DFT results

Rh(100) [Fm-3m]/HfZrO4(001) [P-1] [baddeleyite (001)] interface / r²SCAN+rVV10 with HSE06 band edges (remark: this method failed a lab check: a barrier's change between two metals on one substrate) / electron barrier: 1.81 eV / hole barrier: 3.56 eV
WB(001) [I41/amd]/NiBr2(0001) [R-3m] interface / r²SCAN+rVV10 with HSE06 band edges (remark: this method failed a lab check: a barrier's change between two metals on one substrate) / electron barrier: 1.07 eV / hole barrier: 2.22 eV
PtCoO2(01-12) [R-3m]/MoO3(100) [Pnma] interface / r²SCAN+rVV10 with HSE06 band edges (remark: this method failed a lab check: a barrier's change between two metals on one substrate) / electron barrier: 0.257 eV / hole barrier: 2.95 eV
Fm-3m Au(100) on I-4 InPS4(100) / r²SCAN+rVV10 with HSE06 band edges (remark: this method failed a lab check: a barrier's change between two metals on one substrate) / electron barrier: 1.88 eV / hole barrier: 1.59 eV
CuSe2(010) [Pnnm]/ZrO2(110) [Fm-3m] interface / r²SCAN+rVV10 with HSE06 band edges (remark: this method failed a lab check: a barrier's change between two metals on one substrate) / electron barrier: 3.92 eV / hole barrier: 1.07 eV
I4/mmm TiAl3(101) on P42/mnm SnO2(101) / r²SCAN+rVV10 with HSE06 band edges (remark: this method failed a lab check: a barrier's change between two metals on one substrate) / electron barrier: -0.241 eV / hole barrier: 3.09 eV
R-3m Ti5Al2C3(0001) on I4/mmm Ba2HfS4(001) / r²SCAN+rVV10 with HSE06 band edges (remark: this method failed a lab check: a barrier's change between two metals on one substrate) / electron barrier: -1.40 eV / hole barrier: 3.02 eV
CoPt(001) [P4/mmm]/AlGaAs2(001) [P-4m2] [zincblende (100)] interface / r²SCAN+rVV10 with HSE06 band edges (remark: this method failed a lab check: a barrier's change between two metals on one substrate) / electron barrier: 0.970 eV / hole barrier: 0.780 eV
corundum-structured Al2O3(01−12) with a Pt(111) overlayer / r²SCAN+rVV10 with HSE06 band edges / electron barrier: 4.66 eV
TaN on Cd2SeTe(001) / r²SCAN with HSE06 band edges (remark: this method failed a lab check: a barrier's change between two contacts on one III–V crystal; this method failed a lab check: a barrier's change between two nitrides or other such compounds on Si or Ge) / electron barrier: 0.0168 eV / hole barrier: 1.08 eV
Pm-3m Pd3Sn(111) on P-421m BaS3(001) / r²SCAN+rVV10 with HSE06 band edges (remark: this method failed a lab check: a barrier's change between two metals on one substrate) / electron barrier: 1.07 eV / hole barrier: 1.38 eV
Ag(100) [Fm-3m]/InBr(010) [Cmcm] interface / r²SCAN+rVV10 with HSE06 band edges (remark: this method failed a lab check: a barrier's change between two metals on one substrate) / electron barrier: 0.520 eV / hole barrier: 0.786 eV
P21/m HfTe3(001) on P-3m1 MgCl2(0001) / r²SCAN+rVV10 with HSE06 band edges (remark: this method failed a lab check: a barrier's change between two metals on one substrate) / electron barrier: 3.01 eV / hole barrier: 3.99 eV
NiSi(001) [Pnma]/InPO4(011) [Cmcm] interface / r²SCAN+rVV10 with HSE06 band edges (remark: this method failed a lab check: a barrier's change between two metals on one substrate) / electron barrier: 1.73 eV / hole barrier: 2.80 eV
Ag(111) on MgAl2O4(001) (spinel structure) / r²SCAN+rVV10 with HSE06 band edges / electron barrier: 3.30 eV
TaC(100) [Fm-3m]/MoTe2(0001) [P63/mmc] interface / r²SCAN+rVV10 with HSE06 band edges (remark: this method failed a lab check: a barrier's change between two metals on one substrate) / electron barrier: 0.235 eV / hole barrier: 0.973 eV